Formula  Symmetry  System  Functional  Remark  Result
molybdenum disilicide  No. 139  isolated 1.36 nm thick (110) slab, 6 atomic layers  PBEsol + non-self-consistent spin-orbit coupling on rescaled r2SCAN geometries  -  density of states at the Fermi level 0.319 states/(eV atom)
gas-phase protolysis Si(CH3)3(N(CH3)2) + HCl → SiCl(CH3)2(N(CH3)2) + CH4  -  -  ωB97M-V//ωB97X-D3(BJ)  this method missed its lab check on activation energies  activation enthalpy at 298 K (from separated reactants, singlet path) 120.9 kJ/mol
gaseous CoCl2(NH3)  -  name: amminedichlorocobalt  ωB97X-D3(BJ)  -  Hirshfeld charge on the Co atom 0.35 e; Hirshfeld charge on each Cl atom -0.32 e; Hirshfeld charge on the ammine ligand 0.30 e; Hirshfeld spin population on the Co atom 2.69; Hirshfeld spin population on each Cl atom 0.13; Hirshfeld spin population on the ammine ligand 0.07
one Re atom on a freestanding ML h-BN membrane with a double-vacancy (DV) defect  -  -  HSE06+rVV10 on r2SCAN+rVV10 geometries  the same calculation in r2SCAN+rVV10 missed its lab check; a second code binds it more weakly  binding energy (at its deepest site, against the free atom, positive if bound) 8.63 eV; energy relative to the free atom (at the transition state for passing through) -7.88 eV
AlEt3 adsorbed on a free monolayer of MoS2  -  coverage 0.72 per nm², intact  HSE06-D3//r2SCAN+rVV10  not checked against measurements; counts from the monomer, though the vapour can be largely dimers  adsorption energy (negative if bound) -1.07 eV
Si–Si bond hydrolysis by liquid water at the (100)-like Si(OH)F-Si edge site of the H-terminated Si10 cage cluster  -  3 further explicit waters, in pure water, direct path with no adduct  PBE0-D3(BJ)/SMD//B3LYP-D4  this method missed its lab check  Gibbs energy of the reactant complex relative to the separated reactants (25 °C) 1.7 kJ/mol; Gibbs energy of the first transition state relative to the separated reactants (Si-O forms, Si-Si breaks and 2 H transfers, 25 °C) 72.9 kJ/mol; Gibbs energy of the intermediate relative to the separated reactants (with the bond broken and a new group on the center, 25 °C) 49.0 kJ/mol; Gibbs energy of the second transition state relative to the separated reactants (2 H transfers, 25 °C) 47.5 kJ/mol; Gibbs energy of the product complex relative to the separated reactants (25 °C) -63.8 kJ/mol
zinc blende AlN with Zn on 4.17% of the cation sites and Zr on 4.17% of the cation sites  -  stress-free, one quasi-random Al44Zn2Zr2N48 cell  LDA  not checked against measurements  lattice constant a 4.375 Å
a-InGaZnO4 obtained at a quenching rate of 270 K ps⁻¹  -  In atom (neighbours O at 2.13, 2.18, 2.19, 2.21 and 2.22 Å; nearest metal Zn at 3.12 Å; 2.1 Å from the defect) at an O vacancy (charge +1; the missing O was bonded to 1 In, 1 Ga and 2 Zn; nearest metals Ga at 1.8 Å, In at 2.1 Å, Zn at 2.3 Å, Zn at 2.5 Å and In at 3.6 Å)  LAK on r2SCAN geometries  not checked against measurements; a learned potential made the glass; the isotropic part lacks core polarization; this form is never the stable one in HSE06  isotropic ¹¹⁵In hyperfine coupling 597 MHz; principal ¹¹⁵In hyperfine value (smallest in size) 559 MHz; principal ¹¹⁵In hyperfine value (middle in size) 562 MHz; principal ¹¹⁵In hyperfine value (largest in size) 668 MHz
a-In–Ga–Zn–O with cation ratio In:Ga:Zn = 3:2:1  -  O atom (bonded to 1 In, 1 Ga and 1 Zn; 3.77 Å from the defect) at an O vacancy holding one H (charge +1; as H on metal; the missing O was bonded to 2 In and 1 Zn; nearest metals In at 1.9 Å, Zn at 2.3 Å, In at 2.6 Å, Ga at 2.9 Å and Ga at 3.3 Å)  r2SCAN  not checked against measurements; a learned potential made the glass; includes a lasting rearrangement of the glass; without the cell's charged background, about 0.2 eV higher per unit of positive charge; with the core hole its sign may differ  initial-state O 1s binding-energy shift (relative to its element's mean in the defect-free film) -0.86 eV; initial-state O 1s binding-energy shift (relative to the same atom without the defect) 0.02 eV
otherwise hydrogen-terminated Si(110) surface  -  reaction Br* + H* → HBr(g) (recombinative desorption) at two top atoms that surface each other across a trough (Si-Br and Si-H), 1.25 nm² cell  HSE06-D3(BJ)//r2SCAN+rVV10  r2SCAN+rVV10 missed its lab check on barriers; no saddle was found  activation barrier 3.24 eV
oxygen vacancy in 3:1:1 amorphous In-Ga-Zn oxide (In:Ga:Zn cation ratio)  -  168-atom sample no. 5, Fermi level at the conduction band minimum, against ½O2  DD-PBE0  a learned potential made the glass; not checked against measurements  formation energy at the most stable site (charge +2) 2.87 eV; formation energy at the most stable site (charge 0) 2.41 eV
fluorinated α-Al2O3(0001) (15.3 bridging F nm⁻²) after exchange of 1.5 O nm⁻² for 2 F apiece  -  1.37 nm² cell  r2SCAN+rVV10  a rebuilt layer, which a real surface needn't reach; from a provisional projection  mean ICOHP of the intact back bonds to F, O before the modification (surface Al bonded to 1 F of the added atoms) -4.78 eV; mean ICOHP of the intact back bonds to F, O after the modification (surface Al bonded to 1 F of the added atoms) -4.99 eV
bare Ru(0001) surface  -  N,N-dimethylaniline adsorbed, 1.01 nm² cell, gas at 10 Pa  transition-state theory on r2SCAN+rVV10  -  log10 of the equilibrium fractional coverage by the intact molecule, ignoring reactions (250 °C) 0.0
the gas-phase reaction AlH(CH3)Cl → Al(CH3) + HCl  -  -  r2SCAN-D4//PBE0-D3(BJ)  the same calculation in ωB97M-V missed its lab check on main-group barriers; the saddle lies below the separated products  activation enthalpy at 298 K (one step) 279.4 kJ/mol
a-In-Zn-O (cation ratio In:Zn = 1:3)  -  O atom (neighbours Zn at 1.99 Å (which has 4 O), In at 2.06 Å (4 O), In at 2.18 Å (5 O), In at 2.44 Å (5 O); 2.7 Å from the defect) at an O vacancy (charge 0; the missing O was bonded to 2 In and 1 Zn; nearest metals Zn at 1.6 Å, In at 1.9 Å, In at 2.3 Å, Zn at 2.7 Å and Zn at 3.1 Å)  HSE06 on r2SCAN geometries  such values missed their lab check; a learned potential made the glass; it may ionize in a larger cell  quadrupole coupling C_Q of ¹⁷O -1.81 MHz; field-gradient asymmetry η 0.56
amorphous In-Ga-Zn oxide (In:Ga:Zn = 5:1:3)  -  In atom (bonded to 5 O and 1 H; to 5 O without the defect; 2.29 Å from the defect) at interstitial H (charge -1; as H on metal; nearest metals In at 2.0 Å, In at 2.1 Å, In at 2.3 Å, Zn at 2.8 Å and Ga at 3.4 Å)  r2SCAN  not checked against measurements; a learned potential made the glass; usually not the lowest form at this charge; without the cell's charged background, about 0.2 eV higher per unit of positive charge; with the core hole its sign may differ  initial-state In 1s binding-energy shift (relative to its element's mean in the defect-free film) 0.53 eV; initial-state In 1s binding-energy shift (relative to the same atom without the defect) 0.23 eV
TaSiAs  No. 129  r2SCAN structure  r2SCAN + SOC  -  product ρλ of resistivity and mean free path (constant mean free path, along a) 38.9 ×10⁻¹⁶ Ω m²; product ρλ of resistivity and mean free path (constant mean free path, along c) 35.7 ×10⁻¹⁶ Ω m²; product ρλ of resistivity and mean free path (constant mean free path, from the conductivity's mean over directions) 37.8 ×10⁻¹⁶ Ω m²
ordered In0.25Al0.75P  No. 215  Ag replacing Al, an ordered alloy  HSE06  -  emission width at 300 K (electron capture at charge -1) 0.24 eV
the aqueous cleavage of the Si-N bond of SiH-NH at a corner of the cage Si4(NH)6, whose other corners bear H (a cluster model of silicon nitride) by water (helped by H3PO4)  -  3 further explicit waters, etchant at 1 mol/L, associative path  ωB97M-V/SMD//B3LYP-D4  this method missed its lab check  Gibbs energy of the reactant complex relative to the separated reactants (25 °C) -4.0 kJ/mol; Gibbs energy of the intermediate relative to the separated reactants (adduct, 25 °C) -9.3 kJ/mol; Gibbs energy of the product complex relative to the separated reactants (25 °C) -116.6 kJ/mol
the gas-phase dissociation GaMe2(NH2) → GaMe(NH2) + CH3  -  -  CCSD(T)//ωB97X-D3(BJ)  not checked against measurements  bond dissociation energy at 0 K 3.31 eV
amorphous WO3 with 4.1 OH per nm² (a model of tungsten's native oxide)  -  reaction O-H* + HfCpCl3 → O-HfCl3* + CpH (HfCpCl3 = trichloro(cyclopentadienyl)hafnium), 1.46 nm² cell  HSE06-D3(BJ)//r2SCAN+rVV10  not checked against measurements; one patch of a glass that a learned potential made  reaction energy (from the separated reactants to the adsorbed products) -1.26 eV; reaction energy (from the separated reactants to the separated products) -0.75 eV; desorption energy of the gaseous product 0.51 eV
gaseous HfEt3  -  -  ωB97M-V//PBE0-D3(BJ)  -  ground-state spin multiplicity 2
bare Cu(111) surface  -  reaction HfCpCl3 → Hf(C5H5)Cl2* + Cl* (HfCpCl3 = trichloro(cyclopentadienyl)hafnium), 0.88 nm² cell, gas at 10 Pa  transition-state theory on rev-vdW-DF2//r2SCAN+rVV10  this method missed its lab check on sticking probabilities; the product can fall back, so it assumes a further step that takes 1 s  log10 of the net rate per site in s⁻¹, ignoring competing reactions (150 °C) -5.5; log10 of the net rate per site in s⁻¹, ignoring competing reactions (250 °C) -7.1; log10 of the net rate per site in s⁻¹, ignoring competing reactions (350 °C) -8.1; log10 of the net rate per site in s⁻¹, ignoring competing reactions (450 °C) -8.9
P at the Σ9 (114)[1-10] symmetric tilt grain boundary in fcc Ir  -  one solute atom per 1.25 nm²  r2SCAN  only its sign was checked against measurements; the parted cell's thin grains changed as it relaxed  Rice-Wang change in the work of separation per solute atom (negative if embrittling) (solute at its most stable site on either fracture surface) -1.74 eV; change in the work of separation per area (solute at its most stable site on either fracture surface) -0.22 J/m²